[PBEsol+DMFT] CoPtNi6 [P-6m2, no. 187]: largest lasting moment of a d shell in the paramagnet = 1.557 μB, largest instantaneous moment of a d shell = 1.867 μB
[rVV10] 2H-TaSe2, iodine dopant on a selenium site (ISe), substituted fraction x = 1/16: density of states within about 0.4 eV of the Fermi level = 0.579 states/eV per atom
[DFT-LDA] Ba2Hg [I4/mmm, no. 139]: density of states within about 0.4 eV of the Fermi level = 0.976 states/eV per atom
[PET-OMat-S+D3(BJ) (machine-learned potential)] K3BiAs6Se12 [P-3], neutral K vacancy (12-fold site), 44-atom cell, from the pure elements: defect formation energy = 3.04 eV
[r2SCAN+D3(BJ)] ScSb3S6 [P2_1/m, no. 11]: lattice constant a = 10.99 Å, lattice constant b = 3.717 Å, lattice constant c = 11.50 Å
[r2SCAN meta-GGA] Mn3SiGe [R-3m, no. 166]: net moment = 1.58 μB/atom
[mBEEF] ScAgTe2O8 [Cmmm] (remark: doubtful: it includes the strain energy of another functional's geometry): energy of formation = -1.53 eV/atom
[DFT-LDA] Hf2Pt2S3Se5 [Cm, no. 8] (remark: doubtful: it includes the strain energy of another functional's geometry): energy of formation = -0.86 eV/atom
[HSE06 hybrid DFT] (11-20)-oriented BaLaPd2P2 surface [P-3m1, no. 164], 6.3 Å thin film: work function = 3.46 eV
[DFT (PBEsol)] Sc2Bi2Sb2Te9, neutral antimony antisite on the scandium site (SbSc) (site 1 of 2) in a sheet, periodic cell with 30 atoms (remark: doubtful): electron affinity = 4.27 eV
[DFT-LDA] AgPd5Cd2 [I4/mmm, no. 139] (remark: doubtful: it includes the strain energy of another functional's geometry): energy of mixing from Ag3Cd and Pd3Cd in the Pm-3m structure = -31.48 meV/atom
[vdW-DF-cx] Cu2SiS2Se [Imm2], (010) surface, 11.0 Å film: electron affinity = 4.04 eV
[TM] Ir3Pt [I4/mmm], neutral Ir vacancy (site 2 of 2), 32-atom cell, Pt-rich: defect formation energy = 1.70 eV
[HSE06+D3] PH4Br [P4/nmm, no. 129], ultrathin sheet, 3 layers thick: calculated band gap = 4.63 eV
[HSE06 hybrid DFT] Mo2GaC MAX phase [P63/mmc], Ag substituting for Mo, 25% Ag: density of states within about 0.4 eV of the Fermi level = 0.433 states/eV per atom
[DFT (PBEsol)] Ru7Rh [P-6m2], Mn substituting for Ru (site 4 of 4), 3.57% Mn: density of states within about 0.4 eV of the Fermi level = 0.875 states/eV per atom, spin polarisation near the Fermi level = 0.68 %, net spin moment of the cell = 1.011 μB, largest spin moment on one atom = 1.482 μB
[rVV10] NbW3S8 [Pm, no. 6]: calculated band gap = 0.00 eV
[HSE06 hybrid DFT] Ba2H3Br [P-3m1, no. 164], oxygen dopant on a hydrogen site (OH) (12-fold site), O doping level: 3.7%: calculated widest gap near the Fermi level = 2.877 eV, net spin moment of the cell = 1 μB, largest spin moment on one atom = 0.082 μB
[r2SCAN meta-GGA] Pb4SSe2Te [C2/m], (001) surface, 21.3 Å film: mean distance to the nearest neighbour = 2.915 Å, distance between the film's outermost nuclei = 21.34 Å, shortest distance between two atoms = 2.710 Å
[HSE06+D3] LaPtI [P-3m1, no. 164], ultrathin sheet, 2 layers thick: electron affinity = 3.84 eV
[HSE06 hybrid DFT] Sn2S3, chlorine dopant on a sulfur site (ClS) (2-fold site) in a sheet, substituted fraction x = 1/18: work function = 4.36 eV
[r2SCAN+SOC] TaPt4Zn3 [P4/mmm, no. 123], neutral platinum antisite on the zinc site (PtZn) (site 2 of 2), 32-atom supercell, elemental reference states: defect formation energy = 1.09 eV
[DFT-LDA] Ba2Zn3In4Ga [C222, no. 21]: density of states within about 0.4 eV of the Fermi level = 0.377 states/eV per atom
[PET-OMat-S (machine-learned potential)] Ti6GaC [R-3, no. 148], phosphorus dopant on a carbon site (PC), substituted fraction x = 1/4: substitution energy = 0.86 eV
[PET-OMat-S (machine-learned potential)] Fe2Co [Fmmm, no. 69]: volume = 11.5 Å³/atom
[AM05] Nb2RhAl3 [P63/mmc], neutral Rh vacancy, 36-atom cell, from the pure elements (remark: doubtful: it includes the strain energy of another functional's geometry): defect formation energy = 3.24 eV
[HSE06 hybrid DFT] 1T-TiSe2, tin dopant on a selenium site (SnSe), substituted fraction x = 1/18: density of states within about 0.4 eV of the Fermi level = 0.314 states/eV per atom
[DFT-LDA] (11-20)-oriented GaB2P2Sb surface [P3m1, no. 156], 7.2 Å thin film (remark: doubtful: it includes the strain energy of another functional's geometry): surface energy = 0.98 J/m2
[TM] Zr2PtGa2 [P4/mbm]: calculated band gap = 0.00 eV
[HSE06+D3(BJ)] TiMo2S3Se3 [Cm, no. 8], phosphorus dopant on a sulfur site (PS) (next to 1 Mo and 2 Ti), substituted fraction x = 1/9 (remark: doubtful: a missing or small moment may come from starting with too little spin, or none): calculated gap between filled and empty levels = 0.000 eV
[r2SCAN meta-GGA] rhombohedral graphite (C), chlorine at a substitutional site (ClC), substituted fraction x = 1/50 (remark: doubtful: the moment doesn't fit the electron count, so bands are partly filled on this k-mesh): net spin moment of the cell = 0.556 μB, largest spin moment on one atom = 0.046 μB
[HSE12s] HfZr2S2Te2Se2 [Cm, no. 8] (remark: doubtful: it includes the strain energy of another functional's geometry): energy of mixing from HfZr2S2Se4 and HfZr2S2Te4 in the Cm structure = 5.209 meV/atom